{"compound": "Ti4Nb4Zn", "space_group": "I4/mmm", "method": "r²SCAN", "position of the reflectivity dip [nm]": 410, "minimum reflectance of the dip [%]": 52}
{"compound": "BaMg6Zn2", "space_group": "P4/mmm", "method": "r²SCAN", "position of the reflectivity dip [nm]": 610, "minimum reflectance of the dip [%]": 71}
{"compound": "V2Co9Ga", "space_group": "P4/mmm", "method": "r²SCAN", "position of the reflectivity dip [nm]": 470, "minimum reflectance of the dip [%]": 61}
{"compound": "YbNiCu4", "space_group": "F-43m", "method": "r²SCAN", "position of the reflectivity dip [nm]": 720, "minimum reflectance of the dip [%]": 59}
{"compound": "Ti3Pd2Zn", "space_group": "P4mm", "method": "r²SCAN", "position of the reflectivity dip [nm]": 670, "minimum reflectance of the dip [%]": 54}
{"compound": "Ti5Ni6Zn", "space_group": "Immm", "method": "r²SCAN", "position of the reflectivity dip [nm]": 630, "minimum reflectance of the dip [%]": 42}
{"compound": "Cu2Al", "space_group": "Cmcm", "method": "r²SCAN", "position of the reflectivity dip [nm]": 530, "minimum reflectance of the dip [%]": 39}
{"compound": "NbFe4Pd", "space_group": "F-43m", "method": "r²SCAN", "position of the reflectivity dip [nm]": 400, "minimum reflectance of the dip [%]": 51}